Computed values

With derived from a calculation of effective masses (r2SCAN on HSE06+D3's structure, without spin-orbit coupling), we obtain for GaAuS<sub>3</sub> [Pmma] a hole mass in the lightest direction within the layers in r2SCAN of 0.51 mₑ and a ratio of the heaviest to the lightest hole mass within the layers in r2SCAN of 9.5.